DFT results

O vacancy near the SiO2/Si(001) interface (model 3), 5.6 Å deep in a-SiO2, measured from interface 1; r2SCAN meta-GGA (remark: one site in one model; shallow levels aren't counted); charge state stable for all Fermi levels in the Si band gap 0.00 e
B on Si's site with added H near the interface of Si3N4 on Si(001), 3.8 Å into the Si from interface 1; HISS (remark: one site in one model; shallow levels aren't counted); charge state stable for all Fermi levels in the Si band gap 0.00 e